Computed values

[PBEsol on HSE06 geometries] baddeleyite-type hafnium(IV) oxide, tungsten interstitial, charge -3, spin 1/2, about C1 symmetry, nucleus: Hf with 7 O at 2.10 to 2.27 Å and 1 W at 2.57 Å, 2.57 Å from the atom with the most spin (remark: hardly checked against measurements for such a metal; this charge is never the stable one; the isotropic part lacks core polarization): isotropic hyperfine coupling constant of ¹⁷⁷Hf = 34.5 MHz, ¹⁷⁷Hf anisotropic hyperfine parameter b (A∥ = a + 2b) = 6.11 MHz